{"formula": "Sc5AlN6", "sg": "C2/m", "xc": "vdW-DF", "remark": "doubtful: the gap is so narrow that the bands may be inverted", "direction-averaged hole mass mh (harmonic mean) [m0]": 0.367}
{"formula": "SrPbRu2O6", "sg": "Pmn21, no. 31", "xc": "SevenNet-l3i5 (machine-learned potential)", "volume [A^3/atom]": 12.7}
{"formula": "PbSi5N8", "sg": "Pm, no. 6", "xc": "RPBE", "theoretical band gap [eV]": 1.57}
{"formula": "CaPbZrTiO6", "sg": "Pm, no. 6", "case": "+1% (010) biaxial strain", "xc": "PBEsol", "remark": "doubtful", "CBM effective mass [m0]": 1.01}